DFT results

formula & symmetry & method & remark & heat of formation [eV per atom] \\
\hline
Co6PtNi2 & P-3m1 & DFT-HSE06 & - & -0.14 \\
Ag2Cu5 & C2/c & DFT-PBEsol & - & 0.09 \\
RbCsSc2S4 & P-6m2 & BLYP & doubtful: it includes the strain energy of another functional's geometry & -1.90 \\
Fe5Ni3 & I4/mmm & SCAN+rVV10 & doubtful: it includes the strain energy of another functional's geometry & -0.04 \\
ZnIn4Sb4S & R3m & DFT-PBEsol & - & -0.11 \\
MnRu5Co6 & Cmmm & DFT-PBEsol & - & 0.13 \\
AuZn5 & Cmmm & PET-MAD-S 1.6 (machine-learned potential) & - & -0.10 \\
HfSnS2Te2 & Imma & SCAN & doubtful: it includes the strain energy of another functional's geometry & -0.67 \\
AgBiSiSe4 & I-4 & WC & - & -0.25 \\
FeCu2Al4 & R3m & optB88-vdW & doubtful: it includes the strain energy of another functional's geometry & -0.23 \\
Hf3Si2 & P4/mbm & DFT-HSE06 & - & -0.86 \\
FeRhNi6 & Fmmm & MACE-MPA-0 (machine-learned potential) & - & -0.02 \\